DFT results

YGaN2(11-20) slab (P3m1), 3.5 Å thick film by vdW-DF => computed smallest valence-to-conduction band gap at the same k-point 1.962 eV
Sn2Ge9Si (Cm), Pb replacing Sn (next to 4 Ge), substitution level 1/4 by r2SCAN => computed energy of the lowest unoccupied state relative to the highest occupied state 0.000 eV
ZrTe3 (P21/m), P substituting for Te (site 3 of 3), 1 in 24 by rMS-RPBEl => density of states within about 0.4 eV of the Fermi energy 0.304 states/eV per atom
Cs3RbTl2Cl10 (Pmm2) by optB88-vdW => average electron effective mass 0.73 m0